Computed values

Q: What does DFT-HSE06 give for Zn3Al in C2/m?
A: The N(E) within ~0.2 eV of E_F is 0.259 states/eV per atom and the average Fermi velocity is 14.52 10⁵ m/s.

Task: estimate the PET-MAD-S 1.6+D3(BJ) (machine-learned potential) result for Ca₂In₂S₅ in No. 164.
Answer: lowest optical phonon frequency at Γ (imaginary shown as negative) 29.10 cm-1

Q: What does r²SCAN+rVV10 give for PbLu₂O₄ in No. 63?
A: The conduction-band effective mass is 0.44 m0.

Q: What does HSE03 give for RuPdGaAl in No. 216?
A: The N(E) within ~0.2 eV of E_F is 0.304 states/eV per atom and the average Fermi velocity is 5.601 10⁵ m/s.